Task: estimate the strained cells' levels (r2SCAN, without spin-orbit coupling) result for NaIn₅Te₈ in I4̄m2, tetragonal (temperature: 600, bands: hse06, carriers: holes, doping: 19).
Answer: hole deformation potential 1.6 eV